bare β-Si3N4(10-10), surface N atom (bonded to 3 Si; 2.0 Å below the adsorbate-free surface's top heavy atom; one of 2 alike) beside reacted SiCl4 (split into Cl2Si (on N) and 2 × Cl (on Si)), coverage 0.76 per nm² by HSE06 ΔSCF on r²SCAN+rVV10 geometries (remark: its lab check passed, but had no case like this; other products may be lower) => N 1s binding energy (referenced to the vacuum level of the adsorbate-free surface, calibrated to one measured line) 403.50 eV, N 1s binding energy shift relative to the substrate peak -0.09 eV
O(2×2)/Ru(0001) surface with hcp-site O at 1/4 ML coverage, N atom (bonded to 2 H and C, and to Ru of the surface) of intact adsorbed (3-aminopropyl)triethoxysilane, surface concentration Γ = 0.57 nm⁻² by r²SCAN ΔSCF on r²SCAN+rVV10 geometries (remark: its lab check passed, but had no case like this) => N 1s core-level binding energy relative to E_F (calibrated against one experimental peak) 399.68 eV
C-type (bixbyite) In2O3(111) without adsorbates, N atom (bonded to 2 C and Si, and to In of the surface; one of 2 alike) of intact adsorbed SiMe2(NMe2)2, surface concentration Γ = 0.56 nm⁻² by PBEsol ΔSCF on r²SCAN+rVV10 geometries (remark: its lab check passed, but had no case like this) => N 1s binding energy (referenced to the vacuum level of the adsorbate-free surface, calibrated to one measured line) 404.95 eV
α-cristobalite SiO2(101) with 4.9 single silanols per nm², N atom (in a molecule with no bond to the surface; bonded to 3 C; accepting an H bond from O; one of 2 alike) of intact adsorbed tetramethylethylenediamine, coverage 0.61 per nm² by r²SCAN ΔSCF on r²SCAN+rVV10 geometries (remark: its lab check passed, but had no case like this) => N 1s binding energy (referenced to the vacuum level of the adsorbate-free surface, calibrated to one measured line) 405.81 eV
bare, unpassivated (110) GaAs, N atom (in H3N2; bonded to H and N, and to Ga of the surface) of the adsorbed product of the step N2H4 → NHNH2* + H* (N2H4 dissociates at a bond to H), surface concentration Γ = 0.74 nm⁻² by r²SCAN ΔSCF on r²SCAN+rVV10 geometries (remark: its lab check passed, but had no case like this; the product may have lower forms) => N 1s binding energy (referenced to the vacuum level of the adsorbate-free surface, calibrated to one measured line) 403.29 eV
AlN(10-10) slab with each top Al terminated by a single NH2 and each top N by a single H, surface N atom (bonded to 2 H and Al, and to Sn of the adsorbate; donating an H bond to N; level with the adsorbate-free surface's top heavy atom) beside the adsorbed product of the step N-H* + Sn(NMe2)4 → N-Sn(NMe2)3* + HNMe2, surface concentration Γ = 1.08 nm⁻² by HSE06 ΔSCF on r²SCAN+rVV10 geometries (remark: its lab check passed, but had no case like this; the product may have lower forms) => N 1s binding energy (referenced to the vacuum level of the adsorbate-free surface, calibrated to one measured line) 402.13 eV, N 1s binding energy shift relative to the substrate peak 1.19 eV
F-terminated amorphous HfO2 (6.7 F nm⁻²), N atom (bonded to 2 C and Si, and to Hf of the surface; one of 2 alike) of intact adsorbed SiMe2(NMe2)2, surface concentration Γ = 0.84 nm⁻² by PBEsol ΔSCF on r²SCAN+rVV10 geometries (remark: its lab check passed, but had no case like this; one small patch, and a learned potential made the glass; the surface is metastable, as it has a lower form) => N 1s binding energy (referenced to the vacuum level of the adsorbate-free surface, calibrated to one measured line) 405.33 eV
bare, unpassivated (100) TiN, N atom (in C10H24N3W; bonded to 2 C and W, and to Ti of the surface) of the adsorbed product of the step W(NtBu)2(NMe2)2 → W(NtBu)2(NMe2)* + NMe2*, surface concentration Γ = 0.86 nm⁻² by RPBE ΔSCF on r²SCAN+rVV10 geometries (remark: its lab check passed, but had no case like this; the product may have lower forms) => N 1s core-level binding energy relative to E_F (calibrated against one experimental peak) 399.23 eV, N 1s binding energy shift relative to the substrate peak 2.01 eV
uncovered, distorted (100) face of TaN in its cubic phase, N atom (in C6H18N3Sn; bonded to 2 C and Sn) of reacted Sn(NMe2)4 (split into C6H18N3Sn (on Ta) and C2H6N (on Ta)), surface concentration Γ = 0.65 nm⁻² by PBEsol ΔSCF on r²SCAN+rVV10 geometries (remark: its lab check passed, but had no case like this; the thin slab distorts; the surface is metastable, as it has a lower form; the slab is probably too thin, so it may be 0.4 eV off; other products may be lower; the hole is probably overscreened in this small cell) => N 1s core-level binding energy relative to E_F (calibrated against one experimental peak) 398.87 eV, N 1s binding energy shift relative to the substrate peak 0.23 eV
pristine Ni(111), N atom (in H3N2; bonded to H and N, and to 2 Ni of the surface) of the adsorbed product of the step N2H4 → NHNH2* + H* (N2H4 dissociates at a bond to H), surface concentration Γ = 1.20 nm⁻² by r²SCAN ΔSCF on r²SCAN+rVV10 geometries (remark: the product may have lower forms) => N 1s core-level binding energy relative to E_F (calibrated against one experimental peak) 398.92 eV
monoclinic ZrO2(010) between TiN(001) electrodes with 5.5 more O per nm², N atom (bonded to 5 Ti at 1.97 to 2.37 Å; 3.1 Å from the defect's centre; in the electrode's outer plane) at O on N's site (in the electrode's outer plane) in a stack by r²SCAN ΔSCF (remark: atoms' shifts narrowly missed their lab check; one small model of the interface) => N 1s BE (vs. E_F, calibrated to one measured line) 396.30 eV, ΔE_B(N 1s) relative to the electrode-interior average without the defect -0.88 eV
hydroxyl-covered anatase TiO2(001) with a terminal OH density of 4.7 × 10¹⁴ cm⁻², N atom (in C12H30N3Ti; bonded to 2 C and Ti; one of 3 alike) of the adsorbed product of the step O-H* + Ti(NEt2)4 → O-Ti(NEt2)3* + HNEt2, surface concentration Γ = 0.78 nm⁻² by PBEsol ΔSCF on r²SCAN+rVV10 geometries (remark: its lab check passed, but had no case like this; the real surface's full reconstruction is left out; the product may have lower forms) => N 1s binding energy (referenced to the vacuum level of the adsorbate-free surface, calibrated to one measured line) 402.82 eV
TaN(001)/monoclinic HfO2(001)/TaN(001), N atom (bonded to 5 Ta at 2.07 to 2.70 Å; 3.2 Å from the defect's centre; in the electrode's outer plane) at C on O's site (2.2 Å into the monoclinic HfO2(001) from the electrode's outer plane) in a stack by r²SCAN ΔSCF (remark: atoms' shifts narrowly missed their lab check; one small model of the interface; the stack has a lower, rebuilt form) => N 1s BE (vs. E_F, calibrated to one measured line) 397.31 eV, ΔE_B(N 1s) relative to the electrode-interior average without the defect -0.40 eV
(2×2)-O_fcc/Ir(111) at θ_O = 0.25, N atom (bonded to O and Co, and to Ir of the surface) of intact adsorbed Co(CO)3(NO), surface concentration Γ = 0.98 nm⁻² by RPBE ΔSCF on r²SCAN+rVV10 geometries (remark: its lab check passed, but had no case like this; partly dissociated, with a bond stretched by over 18%; at best metastable, as a reacted form is lower) => N 1s core-level binding energy relative to E_F (calibrated against one experimental peak) 399.80 eV
F–Si(100)(2×1) with one Si–F bond per dimer atom, N atom (in C2H6N; bonded to 2 C, and to Si of the surface) of reacted ZrCp(NMe2)3 (split into C9H17FN2Zr (with F from the slab, on F) and C2H6N (on Si)), surface concentration Γ = 0.85 nm⁻² by PBEsol ΔSCF on r²SCAN+rVV10 geometries (remark: its lab check passed, but had no case like this; other products may be lower) => N 1s binding energy (referenced to the vacuum level of the adsorbate-free surface, calibrated to one measured line) 404.11 eV
TiN(111)–orthorhombic Hf0.5Zr0.5O2–TiN(111) sandwich structure with its oxygen content raised by 5.6 atoms/nm², N atom (bonded to 6 Ti at 2.13 to 2.14 Å; 3.0 Å from the defect's centre; 3.5 Å into the electrode from the electrode's outer plane that the polarization points away from) at an N vacancy (1.1 Å into the electrode from the electrode's outer plane that the polarization points towards) in a stack by LAK ΔSCF on r²SCAN geometries (remark: atoms' shifts narrowly missed their lab check; one small model of the interface; the oxide has a head-to-head domain wall) => N 1s BE (vs. E_F, calibrated to one measured line) 397.01 eV, ΔE_B(N 1s) relative to the electrode-interior average without the defect 0.11 eV
bare Cu(111), N atom (bonded to 2 C and Ge, and to Cu of the surface) of intact adsorbed Ge(NMe2)4, coverage 1.14 per nm² by r²SCAN ΔSCF on r²SCAN+rVV10 geometries (remark: its lab check passed, but had no case like this; the hole is probably overscreened in this small cell) => N 1s core-level binding energy relative to E_F (calibrated against one experimental peak) 399.38 eV
pristine Co(0001), N atom (in C6H18N3Ti; bonded to 2 C and Ti, and to Co of the surface) of the adsorbed product of the step Ti(NMe2)4 → Ti(NMe2)3* + NMe2*, surface concentration Γ = 1.19 nm⁻² by PBEsol ΔSCF on r²SCAN+rVV10 geometries (remark: its lab check passed, but had no case like this; the product may have lower forms) => N 1s core-level binding energy relative to E_F (calibrated against one experimental peak) 398.47 eV
bare GaN(10-10), N atom (bonded to 2 C and Sn; one of 2 alike) of intact adsorbed Sn(NMe2)4, coverage 1.01 per nm² by PBEsol ΔSCF on r²SCAN+rVV10 geometries (remark: its lab check passed, but had no case like this) => N 1s binding energy (referenced to the vacuum level of the adsorbate-free surface, calibrated to one measured line) 403.17 eV, N 1s binding energy shift relative to the substrate peak 1.09 eV
amorphous Si2N2O terminated with 1.7 NH2, 3.4 OH and 3.4 NH per nm², surface N atom (bonded to 2 H and Si, and to C of the adsorbate; donating 2 H bonds to N; 0.7 Å below the adsorbate-free surface's top heavy atom) beside intact adsorbed butanal, surface concentration Γ = 0.85 nm⁻² by r²SCAN ΔSCF on r²SCAN+rVV10 geometries (remark: its lab check passed, but had no case like this; one small patch, and a learned potential made the glass; the surface is metastable, as it has a lower form) => N 1s binding energy (referenced to the vacuum level of the adsorbate-free surface, calibrated to one measured line) 404.77 eV, N 1s binding energy shift relative to the substrate peak 2.57 eV, N 1s BE shift from the substrate line (initial-state part only) 1.92 eV, final-state contribution to the N 1s core-level shift relative to the substrate peak 0.65 eV
hydroxylated ZnO(10-10) surface of wurtzite with 3.0 terminal OH, 3.0 bridging OH and 3.0 H2O molecules per nm², N atom (in C6H18N3Sn; bonded to 2 C and Sn; accepting an H bond from O) of the adsorbed product of the step O-H* + Sn(NMe2)4 → O-Sn(NMe2)3* + HNMe2, surface concentration Γ = 0.75 nm⁻² by PBEsol ΔSCF on r²SCAN+rVV10 geometries (remark: its lab check passed, but had no case like this; the product may have lower forms) => N 1s binding energy (referenced to the vacuum level of the adsorbate-free surface, calibrated to one measured line) 403.09 eV
Si0.5Ge0.5(100)(2×1) surface with one chlorine atom bonded to each end of every dimer, N atom (bonded to 2 C and Hf; one of 3 alike) of intact adsorbed Hf(NMe2)4, surface concentration Γ = 0.82 nm⁻² by r²SCAN ΔSCF on r²SCAN+rVV10 geometries (remark: its lab check passed, but had no case like this; one random arrangement of the alloy; at best metastable, as a reacted form is lower) => N 1s binding energy (referenced to the vacuum level of the adsorbate-free surface, calibrated to one measured line) 403.14 eV
bare, unpassivated (110) InAs, N atom (in C2H6N; bonded to 2 C, and to In of the surface) of the adsorbed product of the step Hf(NMe2)4 → Hf(NMe2)3* + NMe2*, surface concentration Γ = 0.64 nm⁻² by HSE06 ΔSCF on r²SCAN+rVV10 geometries (remark: its lab check passed, but had no case like this; the product may have lower forms) => N 1s binding energy (referenced to the vacuum level of the adsorbate-free surface, calibrated to one measured line) 401.56 eV
bare, unpassivated (110) InP, N atom (in NH2; bonded to 2 H, and to In of the surface) of the adsorbed product of the step NH3 → NH2* + H* (NH3 dissociates at a bond to H), surface concentration Γ = 0.68 nm⁻² by r²SCAN ΔSCF on r²SCAN+rVV10 geometries (remark: its lab check passed, but had no case like this; the product may have lower forms) => N 1s binding energy (referenced to the vacuum level of the adsorbate-free surface, calibrated to one measured line) 401.53 eV
bare, unpassivated (100) MgO, N atom (bonded to 2 C and Zr) of intact adsorbed Zr(NMe2)4, surface concentration Γ = 0.71 nm⁻² by HSE06 ΔSCF on r²SCAN+rVV10 geometries (remark: its lab check passed, but had no case like this) => N 1s binding energy (referenced to the vacuum level of the adsorbate-free surface, calibrated to one measured line) 401.88 eV
hydroxylated α-Al2O3 (0001) facet with bridge-bonded OH at a surface concentration of 15.3/nm², N atom (in a molecule with no bond to the surface; bonded to H, C and Si; accepting an H bond from O) of intact adsorbed SiH2(NHtBu)2, surface concentration Γ = 0.73 nm⁻² by PBEsol ΔSCF on r²SCAN+rVV10 geometries (remark: its lab check passed, but had no case like this) => N 1s binding energy (referenced to the vacuum level of the adsorbate-free surface, calibrated to one measured line) 402.97 eV
pristine Ta(110), N atom (in C6H18N3Si; bonded to 2 C and Si, and to Ta of the surface; one of 2 alike) of reacted SiH(NMe2)3 (split into C6H18N3Si (on Ta) and H (on Ta)), surface concentration Γ = 0.81 nm⁻² by RPBE ΔSCF on r²SCAN+rVV10 geometries (remark: its lab check passed, but had no case like this; other products may be lower) => N 1s core-level binding energy relative to E_F (calibrated against one experimental peak) 399.10 eV
OH/H-terminated Ge(100)-(2×1) (one of each per dimer, all OH on the same side of the dimer row), N atom (in C4H12NSi; bonded to 2 C and Si; accepting an H bond from O) of the adsorbed product of the step O-H* + SiH2(NEt2)2 → O-SiH2(NEt2)* + HNEt2, surface concentration Γ = 0.78 nm⁻² by r²SCAN ΔSCF on r²SCAN+rVV10 geometries (remark: its lab check passed, but had no case like this; the product may have lower forms) => N 1s binding energy (referenced to the vacuum level of the adsorbate-free surface, calibrated to one measured line) 403.26 eV
pristine Al(111), N atom (bonded to 2 C and Zr, and to Al of the surface; one of 2 alike) of intact adsorbed Zr(NMe2)4, surface concentration Γ = 0.91 nm⁻² by r²SCAN ΔSCF on r²SCAN+rVV10 geometries (remark: its lab check passed, but had no case like this) => N 1s core-level binding energy relative to E_F (calibrated against one experimental peak) 398.64 eV
bare W(110), N atom (in C8H21N2Si; bonded to 2 C and Si, and to W of the surface) of reacted SiH2(NEt2)2 (split into C8H21N2Si (on W) and H (on W)), coverage 0.67 per nm² by r²SCAN ΔSCF on r²SCAN+rVV10 geometries (remark: its lab check passed, but had no case like this; other products may be lower) => N 1s core-level binding energy relative to E_F (calibrated against one experimental peak) 399.00 eV
bare In0.5Ga0.5As(110), N atom (bonded to 3 H, and to Ga of the surface) of intact adsorbed NH3, coverage 0.69 per nm² by r²SCAN ΔSCF on r²SCAN+rVV10 geometries (remark: its lab check passed, but had no case like this; the alloy is an ordered stand-in) => N 1s binding energy (referenced to the vacuum level of the adsorbate-free surface, calibrated to one measured line) 405.32 eV
Si-terminated bare CoSi2(111) surface (outermost trilayer Si-Co-Si), N atom (bonded to H and 2 C, and to Si of the surface) of intact adsorbed HNEtMe, surface concentration Γ = 0.91 nm⁻² by PBEsol ΔSCF on r²SCAN+rVV10 geometries (remark: its lab check passed, but had no case like this) => N 1s core-level binding energy relative to E_F (calibrated against one experimental peak) 400.68 eV